Calculated properties

At the DFT-HSE06 level, Cd2InAsS2 [Pmn2_1] shows a V/N of 26.5 Å^3/atom.
According to DFT-r2SCAN, Ti2Fe2Ir2ZnSi [P4mm] has a V/N of 12.7 Å^3/atom.
According to DFT-HSE06, KCaVO4 [Cmcm] has a V/N of 15.2 Å^3/atom.
At the DFT-r2SCAN level, WTc3 [P6_3/mmc] shows a V/N of 14.7 Å^3/atom.
According to rev-vdW-DF2, Sn(NH3)ICl [P-1] has a V/N of 19.1 Å^3/atom.
According to DFT-r2SCAN, Be2GaN [P6_3/mmc] has a V/N of 10.0 Å^3/atom.
According to DFT-r2SCAN, Cd4BeS5 [I-4] has a V/N of 22.6 Å^3/atom.
According to r²SCAN+rVV10, Bi2Ti2O7 [I-42d] has a V/N of 12.7 Å^3/atom.